{"formula": "monoclinic HfO2", "sg": "P21/c", "case": "tantalum–barium defect pair (Ta_Hf–Ba_Hf), charge -2, spin 1/2, about C1 symmetry, nucleus: Hf with 7 O at 2.05 to 2.25 Å, 3.49 Å from the atom with the most spin", "xc": "hybrid DFT (HSE06)", "spin-up minus spin-down electron count in the atom's Voronoi cell [electrons]": 0.003, "Nd↑ − Nd↓ in the atom's PAW sphere [electrons]": 0.003}
{"formula": "3C-SiC", "sg": "F-43m", "case": "manganese replacing silicon (Mn_Si), 3C polytype, charge -1, spin 2, about Cs symmetry, nucleus: Si with 4 C at 1.86 to 1.90 Å, 3.07 Å from the atom with the most spin, mean of 4 alike, the higher in isotropic coupling's size of 2 such", "xc": "hybrid DFT (HSE06)", "spin-up minus spin-down electron count in the atom's Voronoi cell [electrons]": 0.015, "s-orbital spin population in the atom's PAW sphere [electrons]": 0.004, "Np↑ − Np↓ in the atom's PAW sphere [electrons]": 0.005}